Computed values

Task: estimate the LAK on r²SCAN geometries result for a Zn atom (bonded to 4 O at 1.90 to 2.00 Å) in non-crystalline Ga-Zn oxide of metal composition Ga:Zn = 2:1 (defect-free, quenched sample 4) (remark: such values missed their lab check; a learned potential made the glass).
Answer: ⁶⁷Zn NMR quadrupolar coupling parameter C_Q 16.8 MHz

Task: estimate the r²SCAN+rVV10 on rev-vdW-DF2 geometries result for an ordered monolayer of the phosphonic acid C10H6F17O3P (R-PO(OH)2 → RPO3H* + ½ H2, R = 1H,1H,2H,2H-perfluorodecyl) on bare Cu(110) (2.79 molecules per nm², 1 per cell) (remark: not checked against measurements; a thicker slab binds a little more weakly).
Answer: energy of reaction per attached molecule starting from the unfunctionalised substrate and the gas (negative if downhill) -3.06 eV

Q: What does r²SCAN give for an In atom (bonded to 5 O; 3.23 Å from the defect) at an O vacancy holding one H (charge -1; as H on metal; the missing O was bonded to 1 In and 2 Ga; nearest metals In at 1.5 Å, Ga at 2.1 Å, Ga at 2.1 Å, In at 3.2 Å and Ga at 3.4 Å) in non-crystalline In-Ga oxide of metal composition In:Ga = 2:1 (remark: such values missed their lab check, which had only other elements; a learned potential made the glass; the structure isn't a minimum in HSE06; it may ionize in a larger cell; metals trap two of the electrons, and in HSE06 such forms are almost never as stable as charge +1)?
A: The ¹¹⁵In nuclear quadrupole coupling constant (C_Q) is -186 MHz and the quadrupole asymmetry parameter η is 0.73.

Q: What does transition-state theory with Eckart tunneling on ωB97M-V//ωB97X-D3(BJ) (ωB97X-V for some structures) give for the gas-phase reaction MoO2(acac)2 + SiH(NH2)3 → MoH(O)2(acac) + Si(NH2)3(OC(CH3)(CHC(O)(CH3))) (second reactant: a molecular model of a hydride on nitride; surface modeled: silicon nitride; acac: acetylacetonate) (remark: not checked against measurements; part of the path wasn't followed, so the barrier may be higher)?
A: The log10 rate constant (cm3 molecule-1 s-1, 100 °C, high-P limit) is -30.9, the log10 rate constant (cm3 molecule-1 s-1, 200 °C, high-P limit) is -27.7, the log10 rate constant (cm3 molecule-1 s-1, 300 °C, high-P limit) is -25.6 and the log10 rate constant (cm3 molecule-1 s-1, 400 °C, high-P limit) is -24.1.